First-principles data

Mg$_3$GeTe$_4$ (I-42m) was studied in r2SCAN+rVV10, where its electron density of states mass equals 0.64 m_e, its effective density of conduction states at 300 K equals 1.3e+19 per cm³, its distance to the next conduction band equals 0.33 eV, its hole mass equals 0.85 m_e, its hole density of states mass equals 2.7 m_e and its effective density of valence states at 300 K equals 1.1e+20 per cm³.
CuSe$_3$I (R-3m) was studied in r2SCAN+rVV10, where its mean Bader charge (Cu) equals 0.41 e, its mean Bader charge (Se) equals 0.00 e and its mean Bader charge (I) equals -0.41 e.
UAcRb$_2$S$_4$ (P2/m) was studied in HSE, where its theoretical band gap equals 1.00 eV.
Within r²SCAN, CaSr$_5$ (Pmmn) is found to have a mean Bader charge (Sr) of 0.26 e and a mean Bader charge (Ca) of -1.31 e.
Within r²SCAN, CaTi4(AsO4)6 (R-3) is found to have a bulk modulus of 61 GPa.
Within HSE, potassium pyrovanadate (C2/m) is found to have a theoretical band gap of 5.07 eV.
Within r²SCAN, Mg3Zn3As4 (Cm) is found to have a volume of 21.8 Å³ per atom.
Within r²SCAN, SnCuPt$_2$ (Pmmn) is found to have a formation energy of -0.35 eV per atom.
Co$_2$Tl$_3$LiCl$_8$ (P-3m1) was studied in r2SCAN+U+rVV10, where its distance to the next valence band of its spin equals 0.00 eV.
Within r²SCAN, AlGa$_2$Ca$_6$ (Immm) is found to have a nearest neighbours (Ga–Ga) of 2.56 Å, a nearest neighbours (Ca–Ga) of 3.05 Å, a nearest neighbours (Ga–Al) of 3.12 Å and a nearest neighbours (Ca–Al) of 3.33 Å.
Within r²SCAN, Ru$_2$Ag$_3$LiO$_6$ (C2/m) is found to have a theoretical whole band gap of the insulating spin of 1.56 eV.
Within r²SCAN, La2Ni4GaAs3 (P-4m2) is found to have a reflectance (450 nm) of 41 %, a reflectance (550 nm) of 45 %, a reflectance (633 nm) of 42 % and a reflectance (650 nm) of 40 %.
Sc$_6$C$_2$SeS$_3$ (C2/m) was studied in r²SCAN, where its permittivity at 633 nm (ε1) equals 7.4 and its permittivity at 633 nm (ε2) equals 2.8.
Within r²SCAN, Sn$_2$OF$_2$ (P4$_2$/nmc) is found to have a hole mass (in the ab plane) of 1.7 m_e and a hole mass (along c) of 1.1 m_e.
Ga$_3$Cu$_4$PdSr$_2$ (P-4m2) was studied in r²SCAN, where its states at the Fermi level per eV per atom of its element (Sr 4d) equals 0.43, its states at the Fermi level per eV per atom of its element (Pd 4d) equals 0.24, its states at the Fermi level per eV per atom of its element (Cu 3d) equals 0.12, its states at the Fermi level per eV per atom of its element (Ga 4s) equals 0.063 and its states at the Fermi level per eV per atom of its element (Ga 4p) equals 0.66.
Within r²SCAN, LaRh3In2 (P6/mmm) is found to have a formation energy of -0.67 eV per atom.
SnBeTl$_2$Te$_4$ (I-42m) was studied in r2SCAN+rVV10, where its field gradient Vzz (Sn) equals -1.19 ×10²¹ V/m², its field gradient's asymmetry (Sn) equals 0.00, its field gradient Vzz (Te) equals 42.1 ×10²¹ V/m² and its field gradient's asymmetry (Te) equals 0.21.
Ir$_2$TiZrAs$_2$ (Pm) was studied in r²SCAN, where its electrons per atom (filled shells, Zr 4d) equals 3.0, its band centre from the valence band top (filled shells, Zr 4d) equals -2.50 eV, its electrons per atom (filled shells, Ti 3d) equals 2.8, its band centre from the valence band top (filled shells, Ti 3d) equals -1.85 eV, its electrons per atom (filled shells, Ir 5d) equals 8.0 and its band centre from the valence band top (filled shells, Ir 5d) equals -2.99 eV.
Within r²SCAN, CaAl4S7 (Pmn21) is found to have a volume of 23.9 Å³ per atom.
Within r²SCAN, InTl$_2$KF$_6$ (P2$_1$/c) is found to have a nearest neighbours (In–F) of 2.08 Å, a nearest neighbours (K–F) of 2.59 Å and a nearest neighbours (Tl–F) of 2.77 Å.
Within r²SCAN, AuSc$_4$C$_3$ (P6$_3$/mmc) is found to have a plasma frequency of 2.66 eV, a rms Fermi velocity of 3.70 ×10⁵ m/s, a resistivity times mean free path of 26.6 ×10⁻¹⁶ Ω m², a lowest plasma frequency of 1.31 eV, a highest plasma frequency of 3.12 eV and a resistivity times mean free path along best axis of 19.3 ×10⁻¹⁶ Ω m².
InPtYb (P-62m) was studied in r²SCAN, where its unscreened plasma energy of free electrons equals 2.89 eV, its least unscreened plasma energy over polarisations equals 2.57 eV, its lowest plasmon equals 7.80 eV, its plasmonic quality −ε1/ε2 at 633 nm equals 0.51, its sunlight absorbed by an opaque piece equals 38 % and its daylight through a 10 nm film equals 35 %.
Within r²SCAN, VNbBaO$_6$ (P3) is found to have a gap slope with pressure of -11.8 meV/GPa, a theoretical gap slope with log volume of 0.95 eV, a theoretical least direct gap slope with log volume of 0.64 eV and a hydrostatic bulk modulus of 79.9 GPa.
Within r²SCAN, SrLa2Sn2 (P4/mbm) is found to have a shear modulus of 31.6 GPa, a Young's modulus of 77.6 GPa, a Poisson ratio of 0.23, a density of 5.82 g/cm³, a hydrostatic bulk modulus of 47.3 GPa and a universal anisotropy index of 0.16.